Simulation summary

Q: What does PBEsol give for CdSiPBi (I2$_{1}$2$_{1}$2$_{1}$)?
A: The formation energy is 0.10 eV per atom.

Q: What does SCAN give for CaPt$_{4}$Ag (F-43m) (remark: doubtful: it includes the strain energy of another functional's geometry)?
A: The formation energy is -0.65 eV per atom.

Q: What does vdW-DF2 give for Ni$_{6}$InSb (P-6m2)?
A: The formation energy is 0.01 eV per atom.

Task: estimate the LDA result for InAl3PAs3 (P3m1).
Answer: formation energy -0.40 eV per atom

Task: estimate the r²SCAN result for NaLuTe$_{2}$ (R-3m).
Answer: formation energy -1.51 eV per atom

Q: What does PBEsol give for PdPt$_{3}$Ag$_{2}$Ga$_{2}$ (I4mm)?
A: The formation energy is -0.42 eV per atom.

Q: What does LDA give for RbNa$_{2}$BN$_{2}$ (I4/mmm)?
A: The formation energy is -0.86 eV per atom.

Task: estimate the r²SCAN result for B$_{5}$N$_{3}$As$_{2}$ (Imm2).
Answer: formation energy -0.27 eV per atom

Q: What does PBEsol give for SrMnRhP$_{2}$ (I-4m2)?
A: The formation energy is -0.95 eV per atom.

Task: estimate the SevenNet-l3i5 (machine-learned potential) result for Rb2ZnCdOSe2 (Cm).
Answer: formation energy -1.04 eV per atom

Task: estimate the r²SCAN result for Zn6TaV3O16 (Cm).
Answer: formation energy -2.19 eV per atom

Task: estimate the PET-OMAD-S (machine-learned potential) result for MoW$_{3}$N$_{4}$ (Amm2).
Answer: formation energy -0.36 eV per atom

Q: What does PBEsol give for Sr$_{2}$MgO$_{2}$ClBr (I4mm)?
A: The formation energy is -2.63 eV per atom.

Q: What does PBEsol give for In$_{5}$P$_{2}$AsSb$_{2}$ (R3m)?
A: The formation energy is -0.10 eV per atom.

In the lab, Sc2O3 (Ia-3) shows a formation enthalpy of -455.4 kcal/mol (298 K).
Q: What does LDA give for scandium sesquioxide (Sc$_{2}$O$_{3}$) (P6$_{3}$/mmc)?
A: The formation energy is -3.79 eV per atom.

Q: What does N12 give for MoRh$_{6}$Sn (P4/mmm)?
A: The formation energy is -0.33 eV per atom.

Q: What does HSE06 give for NbWSiC$_{3}$ (P3m1)?
A: The formation energy is 0.25 eV per atom.

Task: estimate the LDA result for MgZn$_{3}$Te$_{4}$ (P3m1).
Answer: formation energy -0.48 eV per atom

When V3Sn (cubic, Pm-3n) is measured, the formation enthalpy is -66.9 kJ/mol (298 K).
Q: What does LDA give for V$_{3}$Sn (P4/mmm)?
A: The formation energy is -0.03 eV per atom.

Q: What does PET-OMat-S (machine-learned potential) give for In$_{3}$Al$_{2}$N$_{3}$As$_{2}$ (R3m)?
A: The formation energy is -0.11 eV per atom.

Q: What does PBEsol give for aluminum orthoniobate (AlNbO$_{4}$) (P2/c)?
A: The formation energy is -2.88 eV per atom.

Q: What does LDA give for BaO$_{4}$ (P2/m)?
A: The formation energy is -1.37 eV per atom.

Q: What does r²SCAN give for Sr$_{2}$Mn$_{2}$SnGe (Imma) (remark: not the ground state; doubtful)?
A: The formation energy is -0.48 eV per atom.

Task: estimate the HSE06 result for Mg2B3 (C2/m) (remark: doubtful: it relaxed to a cell whose proportions differ from the given one's by over 8%).
Answer: formation energy 0.65 eV per atom